Simulation summary

| Compound | Symmetry | Method | Result |
|---|---|---|---|
| AgCrHfS4 | Imma | r2SCAN | elastic stiffness constant C11 118 GPa; elastic stiffness constant C12 52.5 GPa; elastic stiffness constant C13 66.2 GPa; elastic stiffness constant C22 146 GPa; elastic stiffness constant C23 68.8 GPa; elastic stiffness constant C33 101 GPa |
| TiRhAl5 intermetallic | #123 | r2SCAN | elastic stiffness constant C11 234 GPa; elastic stiffness constant C12 51.2 GPa; elastic stiffness constant C13 79.7 GPa; elastic stiffness constant C33 232 GPa; elastic stiffness constant C44 76.0 GPa; elastic stiffness constant C66 55.4 GPa |